Calculated properties

We ran PET-MAD-S 1.6+D3(BJ) (machine-learned potential) on ordered InP0.5As0.5 in P-4m2, no. 115 (ε_biax = +0.8% in the (110) plane) and found that its lowest Γ-point phonon frequency excluding acoustic modes (imaginary reported as negative) is 60.48 cm-1. When CdNi2O4 in Fd-3m, no. 227 is calculated with MACE-MPA-0 (machine-learned potential), the lowest Γ-point phonon frequency excluding acoustic modes (imaginary reported as negative) is -144.2 cm-1. When dilithium hexafluorozirconate in P-31m, no. 162 (ε_biax = -0.5% in the (0001) plane) is calculated with DFT-PBEsol, the lowest Γ-point phonon frequency excluding acoustic modes (imaginary reported as negative) is 161.0 cm-1, the mean electronic dielectric constant ε∞ is 2.372, the directionally averaged long-wavelength refractive index is 1.540 and the birefringence Δn (ne − no) is 0.012. We ran DFT-PBE on ordered Cd0.75Zn0.25Se0.5Te0.5 in P3m1, no. 156 (uniaxial [0001] strain of -4.5%) and found that its lowest Γ-point phonon frequency excluding acoustic modes (imaginary reported as negative) is 21.06 cm-1.